Relaxed structures from a DFT study of Al on Si's site next to interstitial H in SiC (F-43m)

They can include metastable forms and reference structures, such as a clean host or a free molecule. Learned potentials proposed many of the starting structures, and made any amorphous part.

A periodic cell (AlC128HSi127), relaxed in HSE06:
257
Lattice="-8.6979 8.6979 8.6979 8.6979 -8.6979 8.6979 8.6979 8.6979 -8.6979" pbc="T T T"
C 7.608 7.61 -7.61
Si 8.696 6.524 -6.523
C 7.608 9.783 -5.437
Si 6.522 6.521 -4.35
C 3.263 3.264 -3.26
C 11.96 3.261 -3.261
C 5.435 5.434 -3.265
C 9.789 5.432 -3.268
C 7.61 7.608 -3.265
C 5.434 9.785 -3.265
Si 4.351 2.174 -2.172
Si 13.043 2.175 -2.168
Si 6.524 4.338 -2.186
Si 10.873 4.348 -2.176
Si 2.177 4.351 -2.171
Si 4.348 6.523 -2.177
Si 8.702 6.518 -2.184
Si 6.522 8.696 -2.179
Si 4.343 10.877 -2.184
C 3.274 1.088 -1.074
C 7.611 1.087 -1.087
C 11.958 1.086 -1.084
C 1.093 3.268 -1.076
C 5.437 3.261 -1.089
C 9.788 3.258 -1.089
C 3.262 5.437 -1.087
C 7.616 5.414 -1.112
C 5.435 7.61 -1.091
C 3.239 9.791 -1.112
C 7.609 9.784 -1.094
Si 0.001 -0.001 0.004
Si 4.356 -0.001 0.007
Si 8.696 0 0.001
Si 13.046 -0.002 0.001
Si 2.179 2.176 0.007
Si 6.525 2.175 0
Si 10.873 2.173 0.001
Si 4.35 4.35 0
Si 8.702 4.346 -0.003
Si 0.001 4.354 0.007
Si 2.175 6.525 0
Si 6.539 6.498 -0.029
Si 0.001 8.699 0
Si 4.323 8.714 -0.029
Si 8.708 8.678 -0.027
Si 2.171 10.877 -0.003
Si 6.504 10.882 -0.027
Si -0.001 13.047 0.001
C 7.684 7.537 1.004
C 5.363 9.859 1.004
C 3.264 -1.088 1.089
C 7.61 -1.088 1.088
C 1.088 1.087 1.089
C 5.44 1.088 1.09
C 9.784 1.087 1.088
C 14.134 1.085 1.088
C -1.088 3.263 1.089
C 3.264 3.263 1.09
C 7.612 3.262 1.086
C 11.963 3.257 1.088
C 1.088 5.439 1.09
C 5.438 5.437 1.084
C 9.799 5.425 1.087
C -1.086 7.615 1.09
C 3.262 7.613 1.084
C 1.088 9.786 1.086
C -1.088 11.959 1.088
C 3.25 11.974 1.087
C 1.083 14.138 1.088
Al 6.408 8.582 1.957
Si 4.35 -2.176 2.175
Si 8.696 -2.175 2.174
Si 2.176 0 2.176
Si 6.525 0 2.175
Si 10.871 -0.001 2.174
Si 15.219 -0.003 2.175
Si -0.002 2.172 2.176
Si 4.351 2.176 2.176
Si 8.697 2.176 2.174
Si 13.048 2.172 2.175
Si 2.17 4.345 2.176
Si 10.877 4.344 2.173
Si -2.175 4.351 2.176
Si 6.524 4.351 2.173
Si 0.002 6.526 2.176
Si 4.338 6.512 2.184
Si 8.705 6.515 2.163
Si -2.174 8.7 2.175
Si 2.176 8.699 2.173
Si 0.001 10.871 2.174
Si 4.341 10.88 2.163
Si -2.175 13.045 2.174
Si 2.169 13.051 2.173
C 3.262 -3.261 3.261
C 7.61 -3.263 3.263
C 1.087 -1.087 3.261
C 5.439 -1.088 3.26
C 9.783 -1.089 3.261
C 14.13 -1.091 3.261
C 3.263 1.088 3.261
C 7.609 1.088 3.261
C 11.958 1.086 3.261
C -3.262 3.262 3.261
C 1.084 3.258 3.261
C 5.437 3.264 3.262
C 9.784 3.262 3.26
C -1.087 5.438 3.261
C 3.25 5.424 3.264
C 7.613 5.437 3.26
C 1.089 7.612 3.262
C 5.394 7.569 3.3
C -1.087 9.784 3.261
C 3.263 9.787 3.26
C 1.087 11.959 3.26
C -1.088 14.133 3.261
H 6.89 9.064 3.508
Si 2.176 -2.174 4.347
Si 6.523 -2.174 4.35
Si 10.871 -2.175 4.348
Si -0.001 -0.001 4.348
Si 4.352 0 4.346
Si 8.694 0 4.346
Si 13.045 -0.001 4.348
Si -2.176 2.174 4.348
Si 2.174 2.174 4.348
Si 6.523 2.176 4.349
Si 10.869 2.175 4.346
Si 0 4.349 4.348
Si 8.696 4.35 4.347
Si -2.174 6.527 4.346
Si 6.516 6.517 4.348
Si -4.348 8.697 4.35
Si 0.001 8.698 4.349
Si 4.342 8.691 4.348
Si -2.174 10.869 4.345
Si 2.176 10.871 4.347
Si -4.349 13.046 4.348
Si 0 13.044 4.346
Si 4.345 -4.345 4.352
Si 8.697 -4.342 4.355
Si 4.348 4.348 4.352
Si 2.174 6.523 4.352
C 5.436 -3.259 5.44
C 9.787 -3.26 5.438
C 3.268 -1.087 5.429
C 7.61 -1.087 5.436
C 11.957 -1.088 5.433
C 1.088 1.087 5.433
C 5.436 1.088 5.436
C 9.777 1.088 5.428
C -1.088 3.263 5.433
C 3.26 3.26 5.438
C 7.61 3.263 5.436
C 11.955 3.265 5.43
C -3.262 5.442 5.429
C 1.085 5.435 5.438
C 5.438 5.429 5.446
C 9.784 5.437 5.437
C -5.434 7.611 5.44
C -1.087 7.611 5.436
C 3.255 7.612 5.446
C 7.616 7.613 5.44
C -3.262 9.784 5.436
C 1.088 9.784 5.436
C 5.439 9.791 5.44
C -1.087 11.952 5.429
C 7.62 -5.4 5.477
Si 8.706 -6.515 6.544
Si 6.521 -4.328 6.547
Si 4.348 -2.172 6.524
Si 8.697 -2.172 6.526
Si 2.181 -0.002 6.513
Si 6.523 0.001 6.524
Si 10.861 0.001 6.512
Si -0.002 2.173 6.519
Si 4.348 2.174 6.525
Si 8.696 2.175 6.521
Si 2.173 4.347 6.524
Si 6.521 4.345 6.528
Si 10.871 4.35 6.522
Si -2.176 4.356 6.513
Si -4.346 6.523 6.524
Si -0.001 6.522 6.525
Si 4.347 6.522 6.524
Si 8.698 6.519 6.529
Si -6.502 8.696 6.547
Si -2.174 8.697 6.524
Si 2.171 8.696 6.528
Si 6.526 8.7 6.529
Si 0.001 10.871 6.521
C 7.613 -7.608 7.616
C 5.435 -5.434 7.616
C 3.264 -3.263 7.609
C 7.612 -3.25 7.624
C 1.105 -1.092 7.588
C 5.435 -1.085 7.612
C 9.784 -1.086 7.609
C 3.259 1.086 7.611
C 7.61 1.088 7.61
C -3.266 3.28 7.588
C 1.084 3.259 7.611
C 5.434 3.258 7.615
C 9.781 3.265 7.609
C -5.438 5.439 7.609
C -1.089 5.434 7.611
C 3.259 5.434 7.613
C 7.609 5.435 7.614
C -7.609 7.61 7.616
C -3.26 7.61 7.612
C 1.084 7.609 7.615
C 5.436 7.611 7.611
Si 6.522 -6.522 8.702
Si 4.348 -4.349 8.701
Si 2.176 -2.177 8.693
Si 6.523 -2.167 8.705
Si 4.347 0.001 8.698
Si 2.169 2.17 8.697
Si 6.523 2.173 8.699
Si -0.004 4.344 8.697
Si 4.345 4.346 8.699
Si -4.352 4.351 8.693
Si -6.523 6.522 8.701
Si -2.174 6.522 8.698
Si 2.171 6.52 8.699
Si 6.521 6.522 8.699
C 5.435 -3.26 9.787
C 3.26 -1.087 9.784
C 1.076 1.074 9.783
C 5.435 1.087 9.786
C -1.1 3.251 9.783
C 3.255 3.256 9.787
C -3.262 5.434 9.784
C 1.082 5.43 9.787
C 5.433 5.434 9.786
C 3.259 7.608 9.786
Si 4.348 -2.173 10.873
Si 2.175 -0.002 10.873
Si -0.014 2.16 10.851
Si 4.348 2.173 10.872
Si -2.177 4.349 10.873
Si 2.165 4.339 10.873
Si 4.344 6.519 10.872
C 3.262 -3.261 11.959
C 1.09 -1.085 11.965
C 5.435 -1.085 11.958
C 3.26 1.087 11.961
C 1.066 3.241 11.963
C -3.259 3.264 11.965
C 5.435 3.26 11.959
C 3.254 5.428 11.959
C -1.031 1.143 12.105
Si 4.349 -4.347 13.045
Si 2.179 -2.178 13.05
Si 0.074 -0.006 13.118
Si -2.18 2.248 13.118
Si 2.181 2.174 13.053
C 1.123 1.097 14.175

A periodic cell (AlC128HSi127), relaxed in DD-r2SCAN (15.3% exact exchange):
257
Lattice="-8.6886 8.6886 8.6886 8.6886 -8.6886 8.6886 8.6886 8.6886 -8.6886" pbc="T T T"
C 7.6 7.603 -7.601
Si 8.686 6.517 -6.516
C 7.599 9.773 -5.431
Si 6.514 6.515 -4.345
Si 8.687 8.688 -4.345
Si 6.514 10.861 -4.345
C 3.259 3.26 -3.256
C 11.947 3.258 -3.257
C 5.428 5.428 -3.261
C 9.777 5.427 -3.264
C 7.601 7.6 -3.261
C 5.427 9.775 -3.261
Si 4.346 2.172 -2.169
Si 13.028 2.173 -2.166
Si 2.174 4.347 -2.169
Si 6.517 4.334 -2.183
Si 10.861 4.343 -2.173
Si 4.343 6.516 -2.174
Si 8.692 6.511 -2.181
Si 6.514 8.687 -2.176
Si 4.338 10.866 -2.181
C 3.269 1.087 -1.073
C 7.602 1.086 -1.086
C 11.945 1.085 -1.083
C 1.091 3.264 -1.075
C 5.43 3.258 -1.087
C 9.777 3.255 -1.088
C 3.258 5.431 -1.086
C 7.607 5.409 -1.11
C 5.428 7.602 -1.09
C 3.235 9.78 -1.11
C 7.6 9.773 -1.092
Si 0 -0.001 0.005
Si 4.351 0 0.008
Si 8.686 0 0.002
Si 13.031 -0.002 0.002
Si 2.176 2.173 0.008
Si 6.517 2.173 0
Si 10.86 2.171 0.002
Si 0 4.35 0.008
Si 4.345 4.345 0
Si 8.692 4.341 -0.003
Si 2.172 6.518 0
Si 6.532 6.491 -0.028
Si 10.862 6.514 -0.004
Si 0 8.69 0
Si 4.318 8.705 -0.028
Si 8.697 8.669 -0.026
Si 2.168 10.866 -0.003
Si 6.496 10.87 -0.026
Si -0.002 13.034 0.002
Si 4.34 13.035 -0.004
C 7.673 7.531 1.005
C 5.357 9.847 1.005
C 3.259 -1.087 1.088
C 7.601 -1.087 1.087
C 1.086 1.086 1.088
C 5.434 1.087 1.09
C 9.773 1.086 1.087
C 14.118 1.084 1.087
C -1.087 3.26 1.088
C 3.26 3.26 1.089
C 7.603 3.259 1.085
C 11.949 3.254 1.088
C 1.086 5.433 1.089
C 5.431 5.431 1.083
C 9.788 5.42 1.086
C -1.086 7.607 1.09
C 3.257 7.605 1.083
C 1.086 9.776 1.085
C -1.087 11.946 1.087
C 3.246 11.961 1.086
C 1.081 14.122 1.088
Al 6.398 8.571 1.956
Si 4.345 -2.173 2.173
Si 8.686 -2.173 2.172
Si 2.173 0 2.174
Si 6.517 0 2.173
Si 10.858 0 2.172
Si 15.202 -0.002 2.173
Si -0.003 2.17 2.174
Si 4.346 2.174 2.174
Si 8.687 2.173 2.172
Si 13.033 2.17 2.173
Si -2.174 4.346 2.174
Si 2.167 4.34 2.174
Si 6.516 4.346 2.171
Si 10.864 4.34 2.171
Si 0.001 6.519 2.174
Si 4.332 6.505 2.182
Si 8.694 6.509 2.161
Si -2.173 8.69 2.173
Si 2.173 8.69 2.171
Si 0 10.86 2.172
Si 4.336 10.867 2.161
Si -2.174 13.032 2.172
Si 2.166 13.037 2.171
C 3.258 -3.257 3.258
C 7.601 -3.259 3.26
C 1.085 -1.086 3.258
C 5.432 -1.086 3.257
C 9.772 -1.087 3.258
C 14.114 -1.089 3.258
C 3.259 1.087 3.258
C 7.6 1.087 3.257
C 11.944 1.085 3.258
C -3.259 3.259 3.258
C 1.082 3.255 3.258
C 5.43 3.26 3.259
C 9.773 3.259 3.257
C -1.087 5.432 3.258
C 3.245 5.419 3.261
C 7.603 5.432 3.256
C 1.087 7.604 3.259
C 5.387 7.561 3.296
C -1.086 9.773 3.257
C 3.258 9.777 3.256
C 1.086 11.946 3.257
C -1.088 14.118 3.258
H 6.887 9.061 3.492
Si 4.34 -4.34 4.347
Si 13.032 -4.345 4.344
Si 2.173 -2.172 4.342
Si 6.515 -2.171 4.346
Si 10.859 -2.172 4.344
Si 4.347 0.001 4.342
Si 8.684 0.001 4.341
Si 13.03 -0.001 4.343
Si 2.171 2.172 4.343
Si 6.515 2.174 4.345
Si 10.856 2.173 4.341
Si -0.001 4.344 4.343
Si 4.343 4.344 4.347
Si 8.686 4.346 4.343
Si -2.173 6.52 4.342
Si 2.17 6.516 4.347
Si 6.508 6.51 4.343
Si -4.344 8.688 4.346
Si 0.001 8.689 4.345
Si 4.337 8.681 4.343
Si -2.173 10.857 4.341
Si 2.173 10.86 4.343
Si 0 13.03 4.341
Si 8.687 -4.337 4.351
C 5.43 -3.256 5.434
C 9.776 -3.256 5.432
C 3.263 -1.086 5.424
C 7.601 -1.086 5.431
C 11.943 -1.087 5.428
C 1.086 1.086 5.427
C 5.429 1.087 5.431
C 9.766 1.087 5.423
C -1.087 3.259 5.427
C 3.256 3.257 5.432
C 7.601 3.259 5.431
C 11.942 3.262 5.424
C -3.259 5.436 5.424
C 1.083 5.429 5.432
C 5.431 5.424 5.44
C 9.773 5.431 5.431
C -5.429 7.603 5.434
C -1.087 7.603 5.431
C 3.25 7.604 5.44
C 7.607 7.606 5.435
C -3.259 9.774 5.431
C 1.086 9.774 5.431
C 5.432 9.781 5.435
C -1.086 11.94 5.423
C 7.611 -5.394 5.471
Si 8.696 -6.508 6.537
Si 6.514 -4.323 6.54
Si 4.343 -2.169 6.517
Si 8.687 -2.169 6.519
Si 2.178 -0.002 6.506
Si 6.515 0.001 6.517
Si 10.849 0.001 6.505
Si -0.003 2.17 6.513
Si 4.342 2.172 6.518
Si 8.686 2.173 6.515
Si 2.169 4.343 6.517
Si 6.514 4.341 6.521
Si 10.858 4.345 6.516
Si -2.175 4.351 6.507
Si -4.343 6.516 6.517
Si -0.002 6.516 6.518
Si 4.342 6.515 6.518
Si 8.688 6.513 6.523
Si -6.497 8.687 6.54
Si -2.172 8.688 6.517
Si 2.168 8.687 6.521
Si 6.518 8.691 6.523
Si 0 10.859 6.515
C 7.604 -7.6 7.608
C 5.429 -5.428 7.608
C 3.26 -3.26 7.601
C 7.603 -3.246 7.616
C 1.102 -1.09 7.58
C 5.429 -1.084 7.604
C 9.773 -1.085 7.601
C 3.255 1.085 7.603
C 7.601 1.087 7.603
C -3.264 3.276 7.58
C 1.082 3.255 7.603
C 5.428 3.255 7.607
C 9.77 3.261 7.601
C -5.433 5.433 7.601
C -1.088 5.428 7.603
C 3.255 5.428 7.605
C 7.6 5.43 7.606
C -7.601 7.602 7.608
C -3.257 7.602 7.604
C 1.082 7.601 7.607
C 5.43 7.603 7.603
Si 6.515 -6.515 8.693
Si 4.342 -4.344 8.692
Si 6.515 -2.165 8.696
Si 4.342 0.001 8.689
Si 2.166 2.168 8.688
Si 6.515 2.171 8.69
Si -0.005 4.339 8.688
Si 4.34 4.341 8.69
Si -6.517 6.516 8.692
Si -2.172 6.515 8.689
Si 2.168 6.513 8.69
Si 6.514 6.516 8.69
C 5.429 -3.256 9.777
C 3.255 -1.086 9.774
C 1.075 1.074 9.773
C 5.428 1.086 9.776
C -1.099 3.248 9.773
C 3.251 3.253 9.776
C -3.259 5.429 9.774
C 1.08 5.424 9.776
C 5.427 5.428 9.775
C 3.255 7.6 9.775
Si -0.013 2.16 10.839
Si 4.342 -2.17 10.861
Si 2.171 -0.002 10.862
Si 4.342 2.171 10.861
Si -2.175 4.345 10.862
Si 2.162 4.336 10.862
Si 4.339 6.512 10.861
C 3.258 -3.258 11.946
C 5.429 -1.083 11.946
C 3.256 1.086 11.948
C 5.428 3.257 11.946
C 3.25 5.423 11.946
C 1.087 -1.083 11.953
C 1.065 3.239 11.951
C -3.256 3.261 11.953
C -1.028 1.145 12.092
Si 4.343 -4.342 13.031
Si 2.175 -2.175 13.036
Si 2.178 2.172 13.04
Si 0.072 -0.005 13.104
Si -2.179 2.246 13.104
C 1.121 1.096 14.159

A periodic cell (AlC128HSi127), relaxed in r2SCAN:
257
Lattice="-8.7133 8.7133 8.7133 8.7133 -8.7133 8.7133 8.7133 8.7133 -8.7133" pbc="T T T"
C 7.621 7.624 -7.623
Si 8.71 6.536 -6.534
C 7.621 9.8 -5.446
Si 6.533 6.533 -4.358
Si 8.712 8.713 -4.358
Si 6.533 10.891 -4.357
C 3.268 3.27 -3.265
C 11.981 3.267 -3.267
C 5.444 5.444 -3.27
C 9.805 5.442 -3.274
C 7.623 7.622 -3.271
C 5.442 9.803 -3.271
Si 4.359 2.178 -2.175
Si 13.065 2.179 -2.172
Si 6.535 4.346 -2.19
Si 2.18 4.359 -2.175
Si 10.892 4.356 -2.179
Si 4.355 6.535 -2.18
Si 8.717 6.53 -2.188
Si 6.532 8.712 -2.182
Si 4.35 10.897 -2.187
C 3.278 1.09 -1.076
C 7.624 1.089 -1.089
C 11.979 1.088 -1.086
C 1.094 3.274 -1.078
C 5.446 3.267 -1.09
C 9.804 3.264 -1.091
C 3.267 5.447 -1.089
C 7.628 5.424 -1.113
C 5.444 7.623 -1.093
C 3.244 9.808 -1.113
C 7.622 9.801 -1.095
Si 0 -0.001 0.005
Si 4.363 0 0.008
Si 8.711 0 0.002
Si 13.068 -0.001 0.002
Si 2.183 2.18 0.008
Si 6.536 2.179 0
Si 10.891 2.177 0.002
Si 0 4.362 0.008
Si 4.357 4.358 0
Si 8.717 4.353 -0.003
Si 2.178 6.537 0
Si 6.55 6.51 -0.028
Si 10.892 6.532 -0.004
Si 0 8.715 0
Si 4.33 8.73 -0.028
Si 8.721 8.694 -0.025
Si 2.174 10.896 -0.003
Si 6.514 10.901 -0.025
Si -0.002 13.071 0.002
Si 4.353 13.072 -0.004
C 7.695 7.552 1.007
C 5.372 9.875 1.007
C 3.269 -1.09 1.091
C 7.623 -1.09 1.09
C 1.089 1.089 1.092
C 5.449 1.09 1.093
C 9.8 1.089 1.09
C 14.158 1.087 1.09
C -1.09 3.269 1.092
C 3.269 3.269 1.092
C 7.624 3.268 1.088
C 11.983 3.264 1.091
C 1.089 5.448 1.092
C 5.447 5.446 1.086
C 9.815 5.435 1.089
C -1.089 7.629 1.093
C 3.267 7.626 1.086
C 1.089 9.804 1.088
C -1.091 11.98 1.09
C 3.255 11.995 1.089
C 1.084 14.163 1.091
Al 6.414 8.594 1.959
Si 4.357 -2.179 2.179
Si 8.711 -2.179 2.179
Si 2.179 0 2.18
Si 6.536 0 2.179
Si 10.889 0 2.178
Si 15.245 -0.002 2.179
Si -0.003 2.177 2.18
Si 4.358 2.18 2.18
Si 8.711 2.18 2.178
Si 13.07 2.177 2.179
Si -2.18 4.359 2.18
Si 2.173 4.353 2.181
Si 6.535 4.359 2.177
Si 10.895 4.352 2.177
Si 0.001 6.538 2.18
Si 4.344 6.524 2.188
Si 8.719 6.528 2.167
Si -2.179 8.715 2.179
Si 2.179 8.715 2.177
Si 0 10.891 2.178
Si 4.348 10.898 2.167
Si -2.18 13.069 2.178
Si 2.173 13.074 2.177
C 3.267 -3.267 3.267
C 7.623 -3.268 3.269
C 1.088 -1.089 3.267
C 5.447 -1.09 3.267
C 9.8 -1.09 3.267
C 14.155 -1.093 3.267
C 3.268 1.09 3.267
C 7.622 1.09 3.267
C 11.978 1.089 3.267
C -3.269 3.268 3.267
C 1.085 3.264 3.267
C 5.446 3.27 3.269
C 9.801 3.268 3.266
C -1.09 5.448 3.267
C 3.255 5.434 3.27
C 7.625 5.447 3.266
C 1.09 7.625 3.269
C 5.403 7.582 3.306
C -1.089 9.801 3.267
C 3.268 9.804 3.266
C 1.089 11.98 3.266
C -1.091 14.158 3.267
H 6.906 9.086 3.497
Si 4.352 -4.352 4.36
Si 13.069 -4.357 4.356
Si 8.712 -4.35 4.363
Si 2.179 -2.178 4.355
Si 6.533 -2.177 4.358
Si 10.89 -2.178 4.356
Si 4.359 0.001 4.354
Si 8.709 0.001 4.354
Si 13.067 -0.001 4.356
Si 2.177 2.178 4.356
Si 6.534 2.18 4.357
Si 10.887 2.179 4.354
Si -0.001 4.357 4.356
Si 4.355 4.356 4.36
Si 8.711 4.358 4.355
Si -2.179 6.539 4.354
Si 2.177 6.535 4.36
Si 6.526 6.529 4.356
Si -4.357 8.713 4.358
Si 0.001 8.713 4.357
Si 4.349 8.706 4.356
Si -2.179 10.888 4.354
Si 2.179 10.891 4.355
Si 0 13.067 4.354
C 5.445 -3.265 5.45
C 9.804 -3.266 5.448
C 3.272 -1.089 5.439
C 7.622 -1.089 5.446
C 11.977 -1.09 5.443
C 1.089 1.089 5.443
C 5.445 1.09 5.446
C 9.794 1.09 5.439
C -1.091 3.268 5.443
C 3.265 3.266 5.448
C 7.622 3.269 5.446
C 11.976 3.271 5.44
C 1.086 5.445 5.448
C 9.801 5.447 5.447
C -3.268 5.452 5.439
C -5.444 7.625 5.45
C -1.09 7.624 5.446
C -3.269 9.802 5.446
C 1.089 9.802 5.446
C -1.089 11.974 5.439
C 7.633 -5.41 5.486
C 5.447 5.439 5.456
C 3.26 7.626 5.456
C 7.629 7.627 5.45
C 5.448 9.809 5.45
Si 4.355 -2.176 6.536
Si 8.712 -2.175 6.538
Si 2.184 -0.002 6.525
Si 6.533 0.001 6.536
Si 10.88 0.001 6.524
Si -0.003 2.176 6.532
Si 4.355 2.178 6.537
Si 8.71 2.18 6.533
Si -2.181 4.363 6.525
Si 2.176 4.355 6.536
Si 6.532 4.353 6.539
Si 10.889 4.358 6.534
Si -4.355 6.535 6.535
Si -0.002 6.534 6.537
Si 4.354 6.534 6.536
Si 8.713 6.531 6.541
Si -2.178 8.713 6.536
Si 2.174 8.712 6.539
Si 6.537 8.716 6.541
Si 0 10.89 6.533
Si 8.721 -6.526 6.556
Si 6.532 -4.336 6.559
Si -6.515 8.712 6.559
C 7.626 -7.621 7.63
C 5.444 -5.443 7.63
C 3.269 -3.269 7.623
C 7.624 -3.255 7.638
C 1.105 -1.093 7.602
C 5.444 -1.087 7.626
C 9.801 -1.088 7.623
C 3.264 1.088 7.624
C 7.623 1.09 7.624
C -3.273 3.285 7.602
C 1.085 3.265 7.624
C 5.443 3.264 7.628
C 9.798 3.271 7.622
C -5.448 5.449 7.623
C -1.092 5.444 7.624
C 3.264 5.444 7.627
C 7.622 5.445 7.627
C -7.623 7.624 7.63
C -3.266 7.624 7.626
C 1.085 7.623 7.628
C 5.445 7.625 7.625
Si 6.533 -6.533 8.718
Si 4.354 -4.356 8.717
Si 6.533 -2.171 8.721
Si 4.354 0.001 8.714
Si 2.172 2.175 8.713
Si 6.534 2.177 8.715
Si -0.005 4.352 8.712
Si 4.352 4.354 8.715
Si -6.535 6.534 8.717
Si -2.178 6.534 8.714
Si 2.174 6.532 8.715
Si 6.532 6.534 8.715
C 5.444 -3.265 9.805
C 3.265 -1.089 9.802
C 1.078 1.077 9.801
C 5.444 1.089 9.804
C -1.103 3.257 9.801
C 3.261 3.263 9.804
C -3.268 5.444 9.802
C 1.083 5.44 9.804
C 5.442 5.444 9.803
C 3.264 7.622 9.803
Si 4.355 -2.176 10.892
Si 2.178 -0.002 10.893
Si -0.013 2.166 10.871
Si 4.355 2.177 10.892
Si 2.169 4.348 10.893
Si -2.181 4.357 10.893
Si 4.352 6.531 10.892
C 3.267 -3.267 11.98
C 1.091 -1.086 11.987
C 5.444 -1.087 11.98
C 3.266 1.089 11.982
C 1.069 3.248 11.985
C -3.266 3.27 11.987
C 5.444 3.266 11.98
C 3.259 5.439 11.98
C -1.03 1.15 12.127
Si 4.356 -4.355 13.068
Si 2.181 -2.182 13.073
Si 0.072 -0.005 13.141
Si 2.184 2.178 13.077
Si -2.185 2.252 13.142
C 1.124 1.099 14.2
